With r²SCAN+rVV10, we obtain for a surface N atom (bonded to 2 H and Si, and to Hf of the adsorbate; donating 2 H bonds to N; level with the adsorbate-free surface's top heavy atom; one of 2 alike) beside the adsorbed product of the step Hf-N-H* + AlMe3 → Hf-N-AlMe2* + CH4 (earlier: HfCl4 binds at N-H and loses Cl as HCl, then NH3 replaces the grafted group's Cl with NH2, releasing HCl (three times)) on (0001) surface of β-Si₃N₄ with NH₂ and NH coverages of 6.0 and 6.0 nm⁻² (coverage 0.67 per nm²) (remark: the product may have lower forms) a shortest N–H bond length of 1.01 Å, a largest bond length d(N–H) of 1.02 Å, a d(N–Si) of 1.75 Å, a distance from surface N to the bonded Hf atom of the adsorbate of 2.46 Å and a min. donated HB length (H···N) of 2.03 Å.